Calculated properties

HfCu6Ga4Al2 (space group Immm), (101) facet | r2SCAN (remark: on the first side of (101), nearest to Cu and Hf) | barrier to splitting adsorbed NH3 in r2SCAN: 1.19 eV | transition-state energy for splitting NH3 in r2SCAN: -0.18 eV | energy of NH3's fragments side by side in r2SCAN: -0.78 eV